bare W(110), reaction AlEt3 → AlEt2* + Et* (AlEt3 = triethylaluminium) at a full inhibitor layer of (dimethylamino)trimethylsilane (bound by SiMe3(NMe2) → SiC5H14N* + ½ H2; 2.0 per nm²), 1.48 nm² cell by r2SCAN+rVV10 → reacting Al-C distance at the transition state 2.34 Å, reacting Al-W distance at the transition state 2.74 Å, reacting C-W distance at the transition state 2.46 Å
clean Ru(0001), reaction AlEt3 → AlEt2* + Et* (AlEt3 = triethylaluminium) at a full inhibitor layer of aniline (bound by aniline → C6H6N* + ½ H2; 1.9 per nm²), less one molecule per cell,, A = 1.57 nm² per cell by r2SCAN+rVV10 (remark: an unconfirmed saddle) → reacting Al-C distance at the transition state 3.67 Å, reacting Al-Ru distance at the transition state 3.18 Å, reacting C-Ru distance at the transition state 2.18 Å
clean Cu(111), reaction AlMe2(OiPr) → AlMe(OiPr)* + Me* (AlMe2(OiPr) = isopropoxodimethylaluminium) at a full inhibitor layer of butanethiol (bound by BuSH → C4H9S* + ½ H2; 6.1 per nm²), less one molecule per cell,, A = 1.48 nm² per cell by r2SCAN+rVV10 → reacting Al-C distance at the transition state 2.22 Å, reacting Al-Cu distance at the transition state 2.87 Å, reacting C-Cu distance at the transition state 2.09 Å